Computed values

| compound | space group | theory | result |
|---|---|---|---|
| ZnNi5Se8 | F-43m | r2SCAN | mean atoms-in-molecules (AIM) basin volume for Zn 14.4 Å³; mean atoms-in-molecules (AIM) basin volume for Ni 11.5 Å³; mean atoms-in-molecules (AIM) basin volume for Se 23.5 Å³ |
| HfPd14Al | P4/mmm | r2SCAN | mean atoms-in-molecules (AIM) basin volume for Hf 11.9 Å³; mean atoms-in-molecules (AIM) basin volume for Pd 15.9 Å³; mean atoms-in-molecules (AIM) basin volume for Al 7.2 Å³ |